Computed values

When a Ga atom (neighbours O at 1.84, 1.84 and 1.86 Å; H at 1.63 Å; nearest metal In at 3.04 Å; 1.63 Å from the defect) at an O vacancy holding two H (charge 0; as two H on metals; the missing O was bonded to 2 In, 1 Ga and 1 Zn; nearest metals Ga at 1.7 Å, Zn at 2.1 Å, In at 2.5 Å, In at 2.8 Å and Ga at 2.9 Å) in low-density amorphous structure of InGaZnO4 at 5.53 grams per cubic centimetre is calculated with HSE06 on r2SCAN geometries (remark: such values missed their lab check; a learned potential made the glass), the gallium-71 quadrupolar coupling C_Q is -13.2 MHz and the quadrupole asymmetry parameter η is 0.31.

We ran HSE06 on r2SCAN geometries on a Ga atom (bonded to 5 O; 3.83 Å from the defect) at an O vacancy holding two H (charge 0; as two H on metals; the missing O was bonded to 1 In, 1 Ga and 2 Zn; nearest metals In at 1.9 Å, Ga at 2.0 Å, Zn at 2.1 Å, Zn at 2.2 Å and Zn at 3.6 Å) in a-In–Ga–Zn–O with cation ratio In:Ga:Zn = 2:1:1 (remark: such values missed their lab check; a learned potential made the glass) and found that its gallium-71 quadrupolar coupling C_Q is -15.0 MHz.

When a Ga atom (neighbours O at 1.82, 1.89, 1.90, 2.04 and 2.16 Å; nearest metal Ga at 3.03 Å; 2.69 Å from the defect) at interstitial H (charge +1; as a hydroxyl; nearest metals Ga at 2.4 Å, Ga at 2.5 Å, Ga at 2.7 Å, Ga at 3.1 Å and Ga at 3.3 Å) in Ga2O3 with an amorphous structure is calculated with HSE06 on r2SCAN geometries (remark: such values missed their lab check; a learned potential made the glass; includes a lasting rearrangement of the glass), the gallium-71 quadrupolar coupling C_Q is 22.3 MHz and the quadrupole asymmetry parameter η is 0.29.

When a Ga atom (bonded to 4 O; 2.86 Å from the defect) at an O vacancy (charge +2; the missing O was bonded to 1 In, 2 Ga and 1 Zn; nearest metals Zn at 2.3 Å, In at 2.6 Å, Ga at 2.8 Å, Ga at 2.9 Å and Ga at 3.1 Å) in a-In–Ga–Zn–O with cation ratio In:Ga:Zn = 1:3:6 is calculated with HSE06 on r2SCAN geometries (remark: such values missed their lab check; a learned potential made the glass), the gallium-71 quadrupolar coupling C_Q is -20.9 MHz.

We ran LAK on r2SCAN geometries on a Ga atom (bonded to 4 O at 1.83 to 1.87 Å) (the higher in coupling of 2 such) in a-Ga-Zn-O (cation ratio Ga:Zn = 1:1) (defect-free, quenched sample 1) (remark: such values missed their lab check; a learned potential made the glass) and found that its gallium-71 quadrupolar coupling C_Q is 5.7 MHz.

When a Ga atom (neighbours O at 1.89, 1.90, 1.92 and 2.10 Å; H at 1.71 Å; nearest metal In at 3.11 Å; 1.71 Å from the defect) at an O vacancy holding one H (charge +1; as H on metal; the missing O was bonded to 3 In and 1 Ga; nearest metals Ga at 1.9 Å, In at 2.2 Å, In at 2.4 Å, In at 2.5 Å and Ga at 3.4 Å) in a-In–Ga–Zn–O with cation ratio In:Ga:Zn = 2:1:2 is calculated with r2SCAN (remark: such values missed their lab check; a learned potential made the glass), the gallium-71 quadrupolar coupling C_Q is 7.0 MHz and the quadrupole asymmetry parameter η is 0.76.

We ran HSE06 on r2SCAN geometries on a Ga atom (bonded to 4 O; 2.31 Å from the defect) at an O vacancy holding two H (charge +2; as one H on metal and a hydroxyl; the missing O was bonded to 2 Ga and 1 Zn; nearest metals Ga at 1.4 Å, Zn at 1.9 Å, Ga at 2.3 Å, Zn at 3.6 Å and Zn at 3.6 Å) in a-Ga-Zn-O (cation ratio Ga:Zn = 1:5) (remark: such values missed their lab check; a learned potential made the glass; includes a lasting rearrangement of the glass) and found that its gallium-71 quadrupolar coupling C_Q is 26.2 MHz.

We ran HSE06 on r2SCAN geometries on a Ga atom (bonded to 4 O; 2.39 Å from the defect) at interstitial H (charge -1; as a hydroxyl; nearest metals Ga at 2.4 Å, In at 2.6 Å, Zn at 2.9 Å, Ga at 3.1 Å and Ga at 3.3 Å) in amorphous In-Ga-Zn oxide (In:Ga:Zn = 1:1:2) (remark: such values missed their lab check; a learned potential made the glass; metals trap two of the electrons, and in HSE06 such forms are almost never as stable as charge +1; includes a lasting rearrangement of the glass; the sign means little, as η is near 1) and found that its gallium-71 quadrupolar coupling C_Q is 20.1 MHz.